DFT results

Within PET-OMat-S (machine-learned potential), Li2FeP2Te6 (P312) is found to have a bulk modulus B of 23 GPa.